DFT results

Calculations on neutral aqueous hydrolysis of TaO(OH)2–OTaO(OH)2 (a cluster mimicking Ta2O5) at the Ta–O bond (1 further explicit water, in pure water, hydrolysis) with ωB97M-V/SMD//B3LYP-D4 (remark: this method missed its lab check; rough, as its top isn't a saddle; the metal has fewer neighbors than in many solids, so may react far more easily than its film; the metal may hold too few waters; ωB97M-V's barriers on metals are below measured ones; forms with a further bridge, which can be much lower, were left out) yield a Gibbs free energy of activation ΔG‡ at 25 °C for the greatest climb from the reactants or any previously reached minimum of 58.1 kJ/mol and a lg(k/s⁻¹) per bond from Eyring theory in pure H2O at 25 °C of 2.6. With r²SCAN-D4/SMD//B3LYP-D4, we obtain for the aqueous cleavage of the Ga-O bond of Ga(OH)2(H2O)-OSn(OH)3 (a cluster model of an oxide of In, Ga, Zn or Sn, such as IGZO or ITO) by water (3 further explicit waters, in pure water, hydrolysis) (remark: this method missed its lab check; the metal has fewer neighbors than in many solids, so may react far more easily than its film; the metal may hold too few waters; ωB97M-V's barriers on metals are below measured ones; forms with a further bridge, which can be much lower, were left out) a Gibbs free energy of activation ΔG‡ at 25 °C for the greatest climb from the reactants or any previously reached minimum of 32.6 kJ/mol and a lg(k/s⁻¹) per bond from Eyring theory in pure H2O at 25 °C of 7.1. Calculations on the aqueous-phase reaction of OH⁻ and N(CH3)4⁺ with the silicon cluster model SiF3-SiH3 that breaks the Si–Si bond (3 further explicit waters, etchant at 1 mol/L, its parts already together, associative path) with ωB97M-V/C-PCM//B3LYP-D4 (remark: this method missed its lab check) yield a Gibbs free energy of activation ΔG‡ at 25 °C for the greatest climb from the reactants or any previously reached minimum of 76.7 kJ/mol and a log10 of the pseudo-first-order Eyring rate constant per bond in s⁻¹ at 25 °C and 1 mol/L preassociated etchant of -0.6. With LC-ωPBE-D3(BJ)/SMD//B3LYP-D4, we obtain for the aqueous oxidation of the Si-B bond of SiH2(OH)-BH3⁻ (a cluster model of boron-doped silicon) by ClO⁻ (3 further explicit waters, etchant at 1 mol/L, one-step oxidation) (remark: this method missed its lab check; continuum solvation is poor at so high a charge; only the oxidant's O transfer was searched, and its Cl transfer may be much faster) a Gibbs free energy of activation ΔG‡ at 25 °C for the greatest climb from the reactants or any previously reached minimum of 100.7 kJ/mol and a log10 of the per-bond transition state theory rate in s⁻¹ at 25 °C in 1 M etchant of -4.8.